Simulation summary

Within r2SCAN, hydrogen at an interstitial site (H_i) in cubic C (Fd-3m) is found to have a charge-state transition level (+1/0) referenced to the VBM of 0.97 eV and a charge-state transition level (0/-1) referenced to the VBM of 3.36 eV.
Within r2SCAN with HSE06 band edges, erbium incorporated on the mercury sublattice (Er_Hg) in rhombohedral ordered Hg0.5Cd0.5O (R-3m) (in equilibrium with the phases into which the crystal would decompose) is found to have a defect formation energy at the valence band maximum (q = +1) of 3.12 eV, a defect formation energy at the valence band maximum (q = 0) of 4.21 eV and a defect formation energy at the valence band maximum (q = -1) of 6.68 eV.
Within r2SCAN, the (110) surface of Sc6Sn2O (Fm-3m) (ending in half a plane of Sc over Sc2Sn2O) is found to have an atom-projected moment m of the Sc atoms closest to the surface of 0.53 μB.
Within r2SCAN, the (110) orthorhombic La3NbO7 surface (C2221) (O termination above O and 2 O, from the bulk band edges) is found to have an E_vac − E_CBM of 3.0 eV.
Oxygen incorporated on the antimony sublattice (O_Sb) in hexagonal CaCuSb (P63/mmc) (in the growth that favours it most) was studied in r2SCAN with HSE06 band edges, where its formation energy (EF = Eg/2) equals 2.49 eV.
Within r2SCAN, the (11-1) monoclinic ZnPdF5 surface (C2/c) (Zn termination above 2 F) is found to have an energy of filled surface states above the top of the valence band of 0.63 eV and an isotropic surface stress f (tensile positive) of -0.8 N/m.
Within PBE0, boron incorporated on the germanium sublattice (B_Ge) in alpha-quartz GeO2 (P3121) (remark: the host may rearrange around B_Ge(+1)) is found to have a charge-state transition level (+1/0) referenced to the VBM of 0.81 eV.
Within r2SCAN with HSE06 band edges, fluorine incorporated on the oxygen sublattice (F_O) in orthorhombic Cs2SO4 (Pnma) (site 4c at 0.44 0.25 0.59) is found to have a charge-state transition level (0/-1) referenced to the VBM of 3.93 eV and a charge-state transition level (0/-1) under the CBM of 3.08 eV.
Within r2SCAN with HSE06 band edges, zinc incorporated on the indium sublattice (Zn_In) in CrVO4-type InPO4 (Cmcm) (remark: further charges may be stable) is found to have a charge-state transition level (0/-1) referenced to the VBM of 1.49 eV and a charge-state transition level (0/-1) under the CBM of 2.97 eV.
A neutral vacant copper site (Va_Cu) in orthorhombic WPt6Cu5 (Cmmm) (site 2d at 0 0 0.5, Cu-rich) was studied in r2SCAN, where its E_f (unrelaxed) equals 0.95 eV and its change in net magnetisation equals 0.0 μB.
Within RPA+ on HSE06's orbitals, a neutral vacant oxygen site (Va_O) (on the site with bonds of Hf 2.12, Zr 2.15, Hf 2.24, Zr 2.26 Å) in ordered Hf0.5Zr0.5O2 (ordered ferroelectric, neutral) (remark: this method missed its lab check) is found to have an energy of formation taking half the total energy of an isolated O2 molecule as the reference of 6.55 eV.
Strontium incorporated on the potassium sublattice (Sr_K) in scheelite-type KTcO4 was studied in r2SCAN with HSE06 band edges (remark: further charges may be stable; Its formation energy is below zero at every Fermi level, so either the crystal takes up this defect in bulk, or a competing phase that would limit it isn't listed), where its emission FWHM at 300 K for hole capture in charge state 0 equals 0.64 eV.